DFT results

interstitial F in the subsurface of Si-terminated C54-TiSi₂(111), axes a < b < c, 1.5 F atoms/nm², most stable site 2.15 to 4.3 Å deep by rev-vdW-DF2 (remark: the clean surface is partly reconstructed; a host atom moved far off its site) → maximum atomic displacement d_max in the host 1.32 angstrom, host strain energy E_strain 1.89 eV
surface-bound atomic sulfur on iridium (111), 1.7 sulfur atoms per square nanometre, energetically most favourable site by rev-vdW-DF2 → maximum atomic displacement d_max in the host 0.09 angstrom, host strain energy E_strain 0.19 eV
atomic N on the Si-terminated NiSi2(111) surface, 2.0 N atoms/nm², most stable site by rev-vdW-DF2 → maximum atomic displacement d_max in the host 0.50 angstrom, host strain energy E_strain 1.04 eV
transition state of carbon in-diffusion at the Co–Si-terminated CoSi₂(110) surface, θ_C = 1.2 atoms/nm², between the lowest energy minima in the depth ranges 0–2.15 Å and 2.15–4.3 Å by rev-vdW-DF2 → maximum atomic displacement d_max in the host 1.22 angstrom, host strain energy E_strain 2.87 eV
atomic Cl on the Si-terminated tetragonal WSi2(112) surface, 1.2 Cl atoms/nm², most stable site by rev-vdW-DF2 → maximum atomic displacement d_max in the host 0.25 angstrom, host strain energy E_strain 0.03 eV
the transition state for diffusion of N into the Si-terminated tetragonal MoSi2(112) surface, 1.2 N atoms/nm², between its most stable site up to 2.15 Å deep and that 2.15 to 4.3 Å deep by rev-vdW-DF2 → maximum atomic displacement d_max in the host 0.41 angstrom, host strain energy E_strain 1.09 eV
transition state for H diffusion into Al-terminated Al₃Ta(110), θ_H = 1.4 atoms/nm², between the lowest energy minima in the depth ranges 0–2.15 Å and 2.15–4.3 Å by rev-vdW-DF2 → maximum atomic displacement d_max in the host 0.37 angstrom, host strain energy E_strain 0.34 eV
atomic F on the stepped Mo(321) surface, weakest-bound F at 5.4 atoms/nm² (3/cell), most stable site, others still adsorbed by rev-vdW-DF2 → greatest distance moved by a host atom under the combined influence of the cell's F atoms 0.16 angstrom, host deformation energy E_def (per cell, all F atoms combined) 0.37 eV
subsurface interstitial F under the Al(111) surface, 2.0 F atoms/nm², most stable site up to 2.15 Å deep by rev-vdW-DF2 → maximum atomic displacement d_max in the host 0.60 angstrom, host strain energy E_strain 0.60 eV
the transition state for diffusion of S into the Al-terminated θ-CuAl2(001) surface, 1.4 S atoms/nm², between its most stable site on the surface and that 2.15 to 5 Å deep by rev-vdW-DF2 → maximum atomic displacement d_max in the host 1.13 angstrom, host strain energy E_strain 2.45 eV
interstitial B in the subsurface of Al/Sc-terminated Al₃Sc(111), B: 1.1 at./nm², strongest-binding site ≤ 2.15 Å deep by rev-vdW-DF2 (remark: a host atom moved far off its site) → maximum atomic displacement d_max in the host 1.29 angstrom, host strain energy E_strain 1.11 eV
H in-diffusion saddle point at the (100)-oriented Rh surface, θ_H = 1.7 atoms/nm², between the lowest energy minima in the depth ranges 0–2.15 Å and 2.15–4.3 Å by rev-vdW-DF2 → maximum atomic displacement d_max in the host 0.14 angstrom, host strain energy E_strain 0.33 eV
atomic oxygen incorporated interstitially just below the Si-terminated (101̄2) facet of TaSi₂, O coverage of 1.0 atoms/nm², most favorable site 2.15 to 4.3 Å beneath the surface by rev-vdW-DF2 → maximum atomic displacement d_max in the host 0.74 angstrom, host strain energy E_strain 1.53 eV
atomic sulfur incorporated interstitially just below the Al-terminated (100) facet of RuAl, S: 1.4 at./nm², strongest-binding site ≤ 2.15 Å deep by rev-vdW-DF2 (remark: a host atom moved far off its site; metastable, as a structure with a displaced host atom lies over 1 eV lower) → maximum atomic displacement d_max in the host 1.42 angstrom, host strain energy E_strain 3.53 eV
atomic S on the Co/Si-terminated CoSi(100) surface, 1.3 S atoms/nm², most stable site by rev-vdW-DF2 → maximum atomic displacement d_max in the host 0.24 angstrom, host strain energy E_strain 0.30 eV
surface-bound atomic oxygen on palladium (100), 1.6 oxygen atoms per square nanometre, energetically most favourable site by rev-vdW-DF2 → maximum atomic displacement d_max in the host 0.07 angstrom, host strain energy E_strain 0.06 eV
subsurface interstitial O under the Si-terminated NbSi2(10-12) surface, 1.0 O atoms/nm², most stable site 2.15 to 4.3 Å deep by rev-vdW-DF2 → maximum atomic displacement d_max in the host 0.66 angstrom, host strain energy E_strain 0.86 eV
transition state for diffusion of P into the Ni-terminated δ-Ni2Si(100) surface, axes b < a < c, 1.9 P atoms/nm², between its most stable site on the surface and that up to 2.15 Å deep by rev-vdW-DF2 (remark: the saddle leads to a state with a displaced host atom) → maximum atomic displacement d_max in the host 1.78 angstrom, host strain energy E_strain 2.20 eV
interstitial C atom beneath the Ru(0001) surface, C: 1.7 at./nm², strongest-binding site ≤ 2.15 Å deep by rev-vdW-DF2 → maximum atomic displacement d_max in the host 0.26 angstrom, host strain energy E_strain 1.09 eV
the transition state for diffusion of O into the Ru/Si-terminated CsCl-type RuSi(110) surface, the most weakly bound atom of an adsorbed layer of 5.5 O atoms/nm² (4 per cell), with the others left on the surface, between its most stable site on the surface and that 2.15 to 4.3 Å deep by rev-vdW-DF2 (remark: the layer reconstructs the surface, and other reconstructions may be lower) → greatest distance moved by a host atom under the combined influence of the cell's O atoms 0.90 angstrom, host deformation energy E_def (per cell, all O atoms combined) 3.72 eV
subsurface interstitial H under the Ni/Si-terminated NiSi(111) surface, axes b < a < c, 1.3 H atoms/nm², most stable site 2.15 to 4.3 Å deep by rev-vdW-DF2 → maximum atomic displacement d_max in the host 0.18 angstrom, host strain energy E_strain 0.18 eV
interstitial H atom beneath the Cu(111) surface, H adlayer at 9.9 at./nm² (5 at./cell), most weakly held atom buried at its energetically preferred site no more than 2.15 Å down, rest of the layer still on the surface by rev-vdW-DF2 → greatest distance moved by a host atom under the combined influence of the cell's H atoms 0.16 angstrom, host deformation energy E_def (per cell, all H atoms combined) 0.27 eV
atomic P on the Al/Rh-terminated RhAl(110) surface, 1.3 P atoms/nm², most stable site by rev-vdW-DF2 → maximum atomic displacement d_max in the host 0.22 angstrom, host strain energy E_strain 0.27 eV
the transition state for diffusion of N into the Ta(110) surface, 1.6 N atoms/nm², between its most stable site on the surface and that up to 2.15 Å deep by rev-vdW-DF2 → maximum atomic displacement d_max in the host 0.45 angstrom, host strain energy E_strain 0.92 eV